DFT results

α-cristobalite SiO2(101) with 4.9 single silanols per nm², etch step (*NH)(*O)2SiF + HF(g) + HF(g) → (*NH)(*O)SiF2 + *OH + HF(g) (HF breaking the Si-O back bond, with a second HF as the proton's relay; NH in place of one of the site's O neighbours), 1.63 nm² cell by HSE06-D3(BJ)//r²SCAN+rVV10 (remark: r2SCAN+rVV10 missed its lab check on barriers; a higher saddle may lie on the way) -> energy barrier from the adsorbed reactants to the transition state 1.58 eV, barrier height relative to the separated reactants 0.39 eV, reverse barrier from the adsorbed products 0.63 eV
Heusler Ag$_2$InSc, r2SCAN structure by HSE06 -> v$_F$ (Fermi-surface average) 7.70 ×10⁵ m/s
surface reaction CH$_3$NH(a) → CH$_3$(a) + NH(a) on Si-terminated MnP-structured RhSi(011) (axes b < a < c) by rev-vdW-DF2 (remark: not checked against measurements) -> energy of reaction with all species adsorbed separately 0.50 eV
isolated system of one neutral carbon atom and one neutral platinum atom, lowest electronic state found, relative to the separate atoms by scalar-relativistic LDA (remark: not checked against measurements; lacks spin-orbit coupling, which matters here) -> E$_{int}$ at R = 0.8 Å 123.6 eV, E$_{int}$ at R = 0.9 Å 67.34 eV, E$_{int}$ at R = 1 Å 35.05 eV, E$_{int}$ at R = 1.1 Å 16.06 eV, E$_{int}$ at R = 1.2 Å 4.768 eV, E$_{int}$ at R = 1.3 Å -1.878 eV